Compound	Symmetry	Method	Result
3R-MoS2	R3m, rhombohedral	DFT-LDA	lowest optical phonon at the zone centre (negative if imaginary) 292.4 cm⁻¹
orthorhombic Al2B2Mo	Imm2, orthorhombic	GGA-PBEsol	volume 12.4 Å³ per atom